DFT results

DFT-LDA run on Na2MoF6 in No. 162 finished: density of states within about 0.2 eV of the Fermi level = 0.882 states/eV per atom, spin polarisation near the Fermi level = 100 %, largest spin moment on one atom = 1.610 μB
SCAN+rVV10 run on Fe2Pt2PdNi in P4mm finished: density of states within about 0.2 eV of the Fermi level = 0.820 states/eV per atom, spin polarisation near the Fermi level = -64.74 %, largest spin moment on one atom = 3.208 μB
GGA-PBEsol run on MnGeSe3 in No. 63 finished: density of states within about 0.2 eV of the Fermi level = 0.442 states/eV per atom, spin polarisation near the Fermi level = 59.56 %, magnetocrystalline anisotropy (positive for an easy axis) = 0.006 meV/atom, magnetocrystalline anisotropy per volume (positive for an easy axis) = 0.048 MJ/m³, orbital moment of the most magnetic element = 0.031 μB
optB88-vdW run on Sr2IrPt3In4 in No. 115 finished: density of states within about 0.2 eV of the Fermi level = 0.493 states/eV per atom
optB88-vdW run on MgCu2SiTe4 in No. 38, using the MgCu2GeTe4 cell parameters finished: density of states within about 0.2 eV of the Fermi level = 0.311 states/eV per atom
GGA-PBEsol run on Ca2Pd6Ga in C2/m, +2% uniaxial strain along [100] finished: density of states within about 0.2 eV of the Fermi level = 0.366 states/eV per atom, energy relative to the unstrained cell = 2.294 meV/atom, uniaxial stress, positive in tension = 2.079 GPa
r²SCAN+rVV10 run on ZrTiTe4 in No. 10, (100) plane strained biaxially by -2.4% (remark: doubtful: the average over energy may be far from the value at the Fermi level itself, and can even change the other way) finished: density of states within about 0.2 eV of the Fermi level = 0.313 states/eV per atom
MS2 run on Nb3B4 in Immm, +2.4% biaxial strain in the (010) plane, other dimensions held finished: density of states within about 0.2 eV of the Fermi level = 0.302 states/eV per atom